Computed values

Within evGW0@r²SCAN, CsAlH2 (Cmcm, No. 63) is found to have a theoretical band gap of 2.06 eV.
Within HSE06, CaCd2ZnTe4 (R3m, No. 160) is found to have a theoretical band gap of 1.69 eV.
Within HSE06, InGaTe (P3m1) (+1% uniaxial strain along [0001]) is found to have a theoretical band gap of 0.00 eV.
Within DD-RSH-CAM, α-GeTe is found to have a theoretical band gap of 0.77 eV. When it is measured, the optical gap is 0.8 eV (crystalline, approximate absorption edge, probably Burstein-shifted above the true gap).
Within HSE06, ordered In0.4Al0.6N (R3m, No. 160) (at 15 GPa) is found to have a theoretical band gap of 2.29 eV.
ordered BaZn2CdAl0.5Ga0.5 (Amm2, No. 38) was studied in r²SCAN+rVV10, where its theoretical band gap equals 0.00 eV.
Within HSE06, Sr2HgO2Cl2 (C2/m) (+1% biaxial strain in the (001) plane, other dimensions held) is found to have a theoretical band gap of 4.93 eV.
Within HSE06, NaZnSeH (R-3m, No. 166) (under biaxial strain of +1.5% in the (11-20) plane) is found to have a theoretical band gap of 3.27 eV.
Ga2Al2N3As (Cmm2, No. 35) (in the Ga2Al2N3P lattice) was studied in r2SCAN (remark: doubtful: the gap is so narrow that the bands may be crossed or inverted), where its theoretical band gap equals 0.04 eV.
La2AuZnSi2 (P-6m2) was studied in OFR2, where its theoretical band gap equals 0.00 eV.
β-As2Te3 (-4.5% strain applied along the [0001] axis) was studied in MS0, where its theoretical band gap equals 0.00 eV. When unstrained As2Te3 (monoclinic, C2/m) is measured, the band gap is 1.0 eV (0 K).
Within HSE06, MgSc3Ru2 (P4/mmm) is found to have a theoretical band gap of 0.00 eV.
ordered AlP0.5As0.5 (P-4m2, No. 115) was studied in GLLB-SC, where its theoretical band gap equals 2.54 eV.
SrCaPbSnO6 (Pc, No. 7) was studied in GAM, where its theoretical band gap equals 1.21 eV.
Ba2Zn (C2/m, No. 12) was studied in HISS, where its theoretical band gap equals 0.00 eV.
Within SCAN+rVV10, YTaO4 (I-4m2, No. 119) is found to have a theoretical band gap of 2.98 eV. Experimentally, YTaO4 (phase not stated) has an optical gap of 5.0 eV (luminescence excitation spectrum).